Calculated properties

the gas-phase oxidative addition Ru(dmbd)(CO)2 + HI → RuH(dmbd)I(CO)2 (dmbd: 2,3-dimethylbutadiene) was studied in ωB97X-D3(BJ), where its atomic charge of Ru in the first reactant from Hirshfeld population analysis equals 0.30 e, its length of the reacting I–H bond in the second reactant equals 1.61 Å, its MBO(I–H) for the reacting bond in the second reactant equals 0.99 and its Hirshfeld charge on I in the second reactant equals -0.06 e.
Within ωB97X-V, the gas-phase oxidative addition Ru(PhEt) + HCl → RuH(PhEt)Cl (PhEt: ethylbenzene) is found to have an atomic charge of Ru in the first reactant from Hirshfeld population analysis of 0.20 e.
Within ωB97X-V, the gas-phase oxidative addition Ru(cymene) + SiH2Cl2 → Ru(SiH2Cl)(cymene)Cl (cymene: p-cymene) is found to have an atomic charge of Ru in the first reactant from Hirshfeld population analysis of 0.19 e.
Within ωB97X-D3(BJ), the gas-phase oxidative addition Ru(cod)(CO)2 + H2 → RuH2(cod)(CO)2 (cod: 1,5-cyclooctadiene) is found to have an atomic charge of Ru in the first reactant from Hirshfeld population analysis of 0.24 e, a H–H distance of the second reactant's reacting bond of 0.76 Å and a MBO of the reacting H–H bond in reactant 2 of 1.00.
Within ωB97X-D3(BJ), the gas-phase oxidative addition of HCl to RuCl2(CO)2 to form RuHCl3(CO)2 is found to have an atomic charge of Ru in the first reactant from Hirshfeld population analysis of 0.47 e, a length of the reacting Cl–H bond in the second reactant of 1.28 Å, a MBO(Cl–H) for the reacting bond in the second reactant of 0.99 and a Hirshfeld charge on Cl in the second reactant of -0.13 e.
oxygen atom transfer between Ru(C6H6) and N2O to give RuO(C6H6) and N2 in the gas phase was studied in ωB97X-V, where its atomic charge of Ru in the first reactant from Hirshfeld population analysis equals 0.20 e.
Within ωB97X-V, the gas-phase oxidative addition of CH3OH to Ru(C6H6) to form RuH(C6H6)(CH3O) is found to have an atomic charge of Ru in the first reactant from Hirshfeld population analysis of 0.20 e.
Within ωB97X-V, the gas-phase oxygen transfer Ru(PhEt) + N2O → RuO(PhEt) + N2 (PhEt: ethylbenzene) is found to have an atomic charge of Ru in the first reactant from Hirshfeld population analysis of 0.20 e.
Within ωB97X-D3(BJ), the gas-phase oxidative addition Ru(acac)2(CO) + NH3 → RuH(acac)2(NH2)(CO) (acac: acetylacetonate) is found to have an atomic charge of Ru in the first reactant from Hirshfeld population analysis of 0.49 e, a length of the reacting N–H bond in the second reactant of 1.01 Å, a MBO(N–H) for the reacting bond in the second reactant of 1.00 and a Hirshfeld charge on N in the second reactant of -0.33 e.
the gas-phase reaction Ru(dmbd)(CO)2 + Si(NH2)(OSiH3)3 → RuH(NHSi(OSiH3)3)(dmbd)(CO)2 (second reactant: a molecular model of an amino group on oxide; surface modeled: silicon oxynitride; dmbd: 2,3-dimethylbutadiene) was studied in ωB97X-D3(BJ), where its atomic charge of Ru in the first reactant from Hirshfeld population analysis equals 0.30 e, its length of the reacting H–N bond in the second reactant equals 1.01 Å and its MBO(H–N) for the reacting bond in the second reactant equals 0.93.
Within ωB97X-D3(BJ), the gas-phase reaction Ru(chd)(CO)2 + Si(OH)2(OSiH3)2 → RuH(OSi(OH)(OSiH3)2)(chd)(CO)2 (second reactant: a molecular model of a geminal silanol; surface modeled: silica; chd: 1,3-cyclohexadiene) is found to have an atomic charge of Ru in the first reactant from Hirshfeld population analysis of 0.30 e, a length of the reacting H–O bond in the second reactant of 0.96 Å and a MBO(H–O) for the reacting bond in the second reactant of 0.93.
the gas-phase oxidative addition Ru(C2H5)Cp(CO) + CH4 → RuH(C2H5)(CH3)Cp(CO) was studied in ωB97X-D3(BJ), where its atomic charge of Ru in the first reactant from Hirshfeld population analysis equals 0.29 e, its length of the reacting C–H bond in the second reactant equals 1.10 Å, its MBO(C–H) for the reacting bond in the second reactant equals 1.00 and its Hirshfeld charge on C in the second reactant equals -0.17 e.
the oxidative insertion of Ru(dmbd)(CO)2 into HCl affording RuH(dmbd)Cl(CO)2 in the gas phase (dmbd: 2,3-dimethylbutadiene) was studied in ωB97X-D3(BJ), where its atomic charge of Ru in the first reactant from Hirshfeld population analysis equals 0.30 e, its length of the reacting Cl–H bond in the second reactant equals 1.28 Å, its MBO(Cl–H) for the reacting bond in the second reactant equals 0.99 and its Hirshfeld charge on Cl in the second reactant equals -0.13 e.
the gas-phase oxidative addition of Si2H6 to Ru(CO)4 to form Ru(SiH3)2(CO)4 was studied in ωB97X-D3(BJ), where its atomic charge of Ru in the first reactant from Hirshfeld population analysis equals 0.13 e, its Si–Si distance of the second reactant's reacting bond equals 2.33 Å, its MBO of the reacting Si–Si bond in reactant 2 equals 0.95 and its Hirshfeld stockholder charge on the Si atom where the second reactant reacts equals 0.2 e.
the gas-phase reaction Ru(C2H5)Cp(CO) + SiH3OH → RuH(OSiH3)(C2H5)Cp(CO) (second reactant: a molecular model of a lone silanol, in its smallest model; surface modeled: silica) was studied in ωB97X-D3(BJ), where its atomic charge of Ru in the first reactant from Hirshfeld population analysis equals 0.29 e, its length of the reacting H–O bond in the second reactant equals 0.96 Å and its MBO(H–O) for the reacting bond in the second reactant equals 0.94.
Within ωB97X-V, the gas-phase oxidative addition Ru(cymene) + HCl → RuH(cymene)Cl (cymene: p-cymene) is found to have an atomic charge of Ru in the first reactant from Hirshfeld population analysis of 0.19 e.
the gas-phase oxidative addition RuCl4 + NH3 → RuH(NH2)Cl4 was studied in ωB97X-D3(BJ) (remark: a ground state's spin is unsure), where its atomic charge of Ru in the first reactant from Hirshfeld population analysis equals 0.51 e.
Within ωB97X-D3(BJ), the gas-phase oxidative addition of CH4 to Ru(CO)4 to form RuH(CH3)(CO)4 is found to have an atomic charge of Ru in the first reactant from Hirshfeld population analysis of 0.13 e, a length of the reacting C–H bond in the second reactant of 1.10 Å, a MBO(C–H) for the reacting bond in the second reactant of 1.00 and a Hirshfeld charge on C in the second reactant of -0.17 e.